Calculated properties

CdHgZn2Te4 [P3m1] was studied in Stillinger-Weber (force field), where its G_VRH equals 19.01 GPa, its Young's modulus (Voigt–Reuss–Hill average) equals 50.43 GPa, its elastic constant C11 equals 80.51 GPa, its elastic constant C12 equals 37.82 GPa, its elastic constant C13 equals 31.97 GPa and its elastic constant C33 equals 72.36 GPa.

Within PBEsol, L10 NiFe is found to have a crystallographic density Dx of 8.850 g/cm3, an average nearest-neighbor distance ⟨dNN⟩ of 2.467 Å, a unit cell dimension a of 2.467 Å, a c-axis lattice parameter of 3.531 Å and a mean bond length between the Ni site and its 12 nearest neighbours of 2.477 Å. Experiment gives NiFe (P4/mmm) a = 2.533, c = 3.582 Å (tetrataenite, X-ray diffraction). Experiment gives NiFe (tetrataenite, P4/mmm) a density of 8.275 g/cm³ (calculated from cell).

FeCuBaYO5 [P4mm, #99] was studied in LDA, where its mean density of states in a window of roughly ±0.2 eV centred on EF equals 0.216 states/eV per atom, its DOS spin polarization near EF equals -7.26 % and its largest local magnetic moment (spin contribution) equals 3.563 Bohr magnetons.

Within PBE, Au5In3O4 [C2/m, #12] is found to have a volume per atom of 20.0 A^3/atom.

Within PET-OMat-S (machine-learned potential), Ge2Sc2Te5 [P-3m1, #164] (P-3m1 atomic arrangement with 14% mixed pairs) (remark: doubtful: it includes the strain energy of another functional's geometry) is found to have a ΔE relative to the P-3m1 ordered structure (29% unlike pairs) of -27.34 meV per atom.

In2PAs [P-4m2, #115] (-2% [001] uniaxial strain) was studied in HSE06, where its calculated energy band gap equals 0.66 eV.

Within r²SCAN+rVV10, Pb2Nb3Ta3 [R32, #155] is found to have a mean density of states in a window of roughly ±0.2 eV centred on EF of 1.035 states/eV per atom.

lead monoselenide [Fm-3m, #225] (fixed PbS cell) was studied in PBEsol, where its polycrystalline longitudinal elastic wave velocity vl equals 3.748 km/s, its transverse sound velocity vt of the polycrystalline aggregate equals 1.974 km/s and its ΘD (elastic) equals 223.0 K. As measured, unstrained PbSe (Fm-3m) has a longitudinal speed of sound of 3200 m/s, or 3.2 km/s (300 K, ultrasonic pulse-echo). As measured, unstrained PbSe (NaCl type, Fm-3m) has a transverse speed of sound of 1760 m/s. As measured, unstrained PbSe (rock-salt, Fm-3m) has a Debye temperature of 141 K.

B2 cobalt monoaluminide [Pm-3m, #221] (fixed CoFe cell) was studied in PBEsol (remark: without LO-TO splitting), where its highest phonon wavenumber at q = 0 (without LO–TO splitting) equals 358 cm^-1.

Within PBEsol, MoNaSO [R3m, #160] (-1% (0001) biaxial strain) is found to have a volume per atom of 13.2 A^3/atom.

diamond cubic elemental silicon was studied in optB86b-vdW, where its total energy with respect to the C2/m structure equals -82.91 meV per atom.

Within MACE-MPA-0 (machine-learned potential), NiTiGe half-Heusler is found to have a bulk elastic modulus of 139 GPa.

Within PBE, Pb2CdPdLi4 [R3m, #160] is found to have an E_form of -0.35 eV per atom.

Within r2SCAN, TiZrCa2O6 [P4/mmm, #123] is found to have a hole effective mass (harmonic mean over directions) of 1.459 m_0.

Cd2SeS [Pmn21] (+1.5% biaxial strain in the (001) plane, other dimensions held) was studied in revPBE, where its hole effective mass (harmonic mean over directions) equals 0.259 m_0, its strain energy Es equals 4.001 meV per atom and its mean biaxial stress (tension positive) equals 1.453 GPa.

HgAl [P-6m2, #187] was studied in PBE (remark: without LO-TO splitting), where its highest phonon wavenumber at q = 0 (without LO–TO splitting) equals 185 cm^-1.

Mo3WS8 [Pm, #6] was studied in r²SCAN+D3(BJ), where its crystallographic density Dx equals 5.541 g/cm3, its average nearest-neighbor distance ⟨dNN⟩ equals 2.406 Å, its unit cell dimension a equals 5.700 Å, its b lattice parameter equals 3.216 Å, its c-axis lattice parameter equals 11.96 Å and its β (conventional cell) equals 95.41 °.

InBN2 [I-42d, #122] was studied in PET-OMAD-S (machine-learned potential), where its bulk elastic modulus equals 222 GPa.

Within PBE, GeZrO4 [P-4m2, #115] is found to have a crystallographic density Dx of 5.719 g/cm3, an average nearest-neighbor distance ⟨dNN⟩ of 1.960 Å, a unit cell dimension a of 3.465 Å, a c-axis lattice parameter of 5.512 Å and a mean bond length between the Ge site and its 4 nearest neighbours of 1.930 Å.

Within PBE, Pb4GeSe3Te2 [Cm] is found to have a volume per atom of 31.3 A^3/atom.

Cr3TiN2 [Imm2, #44] was studied in r2SCAN, where its E_form equals -0.49 eV per atom.

Cd5Hg3Te8 [Cm] was studied in PBE, where its E_form equals -0.36 eV per atom.

ZnCdMg2Se4 [P4mm, #99] was studied in RPBE, where its volume per atom equals 22.3 A^3/atom.

Within PBEsol, caesium tetrachloromercurate [P2_1, #4] is found to have a calculated lowest direct band-gap energy E_dir of 2.933 eV.